We ran PBE+D3 on a (0001)-oriented surface of beta-Si₃N₄ (slab thickness = 5.8 Å) (remark: doubtful: it includes the strain energy of another functional's geometry) and found that its E_surf is 2.8 J/m^2. Measurements on Si3N4 (phase not stated) find a mean surface energy of 1.8 J/m² (clean powder). We ran DFT-PBE on V_Pb× in tetragonal Pb₂HfBa₃O₉ [P4/mmm] (cell size N_atoms = 30) (remark: doubtful) and found that its density of states N(E) averaged over approximately EF ± 0.4 eV is 0.590 states/eV per atom. We ran DFT-PBEsol on a (1 1 0)-oriented surface of CsCl-type AuMg (slab thickness = 11.5 Å) (remark: doubtful) and found that its density of states N(E) averaged over approximately EF ± 0.2 eV is 0.274 states/eV per atom. When a neutral S vacancy (site 2 of 3) in 6H-ZnS [P63mc] (36-atom cell, Zn-rich) is calculated with DFT-PBE, the formation enthalpy is 1.9 eV. We ran DFT-PBE on a two-dimensional (2D) nanosheet of InSc₃Bi₂Sb₂Te₁₂ and found that its ΔE_mix vs. isostructural 2D BiIn₂SbTe₆ and 2D BiSc₂SbTe₆ is 3.270 meV atom⁻¹. When AlInGa6Sb8 [F-43m] is calculated with DFT-PBE, the mass density is 5.184 g/cm^3, the average distance from each atom to its closest neighbor is 2.701 Å, the unit-cell parameter a is 12.53 Å, the mean interatomic distance between aluminum and its 4 nearest neighbouring atoms is 2.711 Å and the mean interatomic distance between indium and its 4 nearest neighbouring atoms is 2.799 Å. When a (0 0 1)-oriented surface of orthorhombic Bi₂Li₉Sb [Immm] (slab thickness = 14.0 Å) is calculated with DFT-PBEsol, the E_surf is 0.6 J/m^2. When InNbP2Br2 [Pm] is calculated with HSE06@PBE, the computed E_gap is 0.5 eV.